gamma-InSe (R3m, No. 160), under biaxial strain of +2.4% in the (101̄0) plane / MACE-MPA-0+D3(BJ) (machine-learned potential) / volume: 31.3 Å³ per atom
BeCd₂Te₃ (Cmc2₁, No. 36), lattice parameters set to BeHg₂Te₃ values / LDA / computed smallest direct gap: 1.421 eV
Pb₃Te₂Br₂ (C2/m, No. 12), +1.5% (001) biaxial strain, out-of-plane dimension fixed / HSE06 / computed smallest direct gap: 1.605 eV / median energy of the optical transitions: 3.539 eV
Pb₂GeI₆ (R3̄m, No. 166) / rVV10 / lowest optical phonon at the zone centre (negative if imaginary): 14.72 cm⁻¹
ZnHgAs₂P₂ (C2, No. 5), C2 ordering, 50% unlike pairs / r2SCAN (remark: doubtful: it includes the strain energy of another functional's geometry) / formation energy: -0.04 eV per atom
Ru4CoIr7 (C2), -3.6% uniaxial strain along [010] / OFR2 / computed band gap: 0.00 eV
W₂PdPtNi₂ (P4mm, No. 99) / vdW-DF-cx (remark: doubtful: it includes the strain energy of another functional's geometry) / formation energy: -0.04 eV per atom
BaAgSeF (P4/nmm, No. 129) / HSE06 / computed band gap: 2.42 eV
YGa2Sb (P4/mmm) / PBEsol / density: 6.850 g/cm³ / mean distance to the nearest neighbour: 3.087 Å / lattice constant a: 4.456 Å / lattice constant c: 4.274 Å / mean distance from the Y site to its 12 nearest neighbours: 3.108 Å
ScMnIr₄ (F4̄3m, No. 216) / SevenNet-0 (machine-learned potential) (remark: not the ground state) / formation energy: -0.28 eV per atom
BaScGeF (P4/nmm, No. 129) / r2SCAN (remark: doubtful) / hole mass (harmonic mean over directions): 1.123 m_e
BaCrO4 (Pnma) / PBEsol / computed band gap: 2.82 eV [experiment: band gap 2.6 eV]